1. C₃NH₅Cl, 2D sheet: HSEsol calculated band gap 5.45 eV
2. Re3 Se2 Te4 (P6̄m2): v2-sregTM calculated band gap 0.00 eV
3. C₁₆H₁₁ClO (P1), +1% biaxial strain in the (001) plane, other dimensions held: r2SCAN+D3(BJ) calculated band gap 2.41 eV
4. Au2 La3 (P4/mbm): AM05 calculated band gap 0.00 eV
5. Co1 Fe3 Ni4 (P4/mmm): OFR2 calculated band gap 0.00 eV
6. Al2 Ga2 In2 Se1 Te5 (Cm), +4.5% uniaxial strain along [010], other dimensions held: rev-vdW-DF2 calculated band gap 0.47 eV
7. bcc iron (Im3̄m), +2% biaxial strain in the (110) plane: OFR2 calculated band gap 0.00 eV; vs lab value: unstrained Fe (Im-3m): band gap 0 eV (a metal, no gap)
8. Sr2ZnGeN (P21/m): DFT-HSE06 calculated band gap 0.00 eV
9. Cd1 Pb1 Sn1 Te3 (Imm2): DFT-HSE06 calculated band gap 0.00 eV
10. Fe7 Pd2 (P3̄m1): DFT-r2SCAN calculated band gap 0.00 eV
11. C4H9PO4Se (Pc): r2SCAN+D3(BJ) calculated band gap 4.06 eV
12. Cr3 Cu2 S8 Ta1 (R3̄m), spins parallel: DFT-HSE06 calculated band gap 0.00 eV